Calculated properties

At the HSE level, RuTi4Al5 (P4/mmm) shows a N(E) within ~0.2 eV of EF of 0.527 states/eV per atom, a G_Hill of 80.29 GPa, an E_Hill of 199.8 GPa, a C11 of 238.1 GPa, a C12 of 71.89 GPa and a C13 of 100.8 GPa.
At the r²SCAN level, Cu3Au-type Pt3Ti (+0.5% uniaxial strain along [001]) (remark: doubtful) shows a N(E) within ~0.2 eV of EF of 0.386 states/eV per atom.
According to TASK, AgSe (I4/m, #87) (-2.4% uniaxial strain along [001]) has a N(E) within ~0.2 eV of EF of 0.310 states/eV per atom.
At the GGA-PBEsol level, Zr6MnSn2 (P-62m) (at 4 GPa) shows a N(E) within ~0.2 eV of EF of 1.061 states/eV per atom.
According to HSE, ε-tantalum(III) nitride (P-62m, #189) (+2% uniaxial strain along [1-100]) (remark: doubtful: the average over energy may be far from the value at the Fermi level itself, and can even change the other way) has a N(E) within ~0.2 eV of EF of 0.066 states/eV per atom.
According to AM05, Cr6GaP (Pm-3) has a N(E) within ~0.2 eV of EF of 0.651 states/eV per atom.
According to HSE, full-Heusler HfNi2Sn (Fm-3m, #225) has a N(E) within ~0.2 eV of EF of 0.335 states/eV per atom, an average Fermi velocity of 5.466 10⁵ m/s, a G_Hill of 62.38 GPa, an E_Hill of 166.4 GPa, a C11 of 216.6 GPa and a C12 of 142.1 GPa.
At the GGA-PBEsol level, Bi2SnZn (Pmmn, #59) shows a N(E) within ~0.2 eV of EF of 0.475 states/eV per atom.
At the DFT-LDA level, Hf2S5SeV (Cm, #8) (at 1 GPa) shows a N(E) within ~0.2 eV of EF of 0.485 states/eV per atom, a spin polarization P close to the Fermi level of 93.73 % and a maximum spin magnetic moment on a single atom of 0.973 Bohr magnetons.
At the AM05 level, dicobalt silicide (P6_3/mmc, #194) shows a N(E) within ~0.2 eV of EF of 0.900 states/eV per atom.
At the DFT-LDA level, AlBa2Ni2 (Immm, #71) (on the lattice of Ca2Ni2Al) shows a N(E) within ~0.2 eV of EF of 0.687 states/eV per atom.
At the MS-PBEl level, AgAl2Ba (R-3m, #166) (on the lattice of BaAgZn2) shows a N(E) within ~0.2 eV of EF of 0.810 states/eV per atom and an average Fermi velocity of 3.876 10⁵ m/s.
At the optB88-vdW level, Mg5PdIn2 (I4/mmm) (-0.5% biaxial strain in the (001) plane) (remark: doubtful) shows a N(E) within ~0.2 eV of EF of 0.326 states/eV per atom.
According to WC, AlCu2Fe (Fm-3m, #225) (remark: not the ground state) has a N(E) within ~0.2 eV of EF of 1.139 states/eV per atom, an average Fermi velocity of 2.467 10⁵ m/s, a spin polarization P close to the Fermi level of -72.78 % and a maximum spin magnetic moment on a single atom of 2.511 Bohr magnetons.
According to LAK, IrLa3Ni2Pb3 (P-62m, #189) has a N(E) within ~0.2 eV of EF of 0.446 states/eV per atom.
At the GGA-PBEsol level, Ir8Ni (I4/mmm, #139) (at 15 GPa) shows a N(E) within ~0.2 eV of EF of 1.025 states/eV per atom.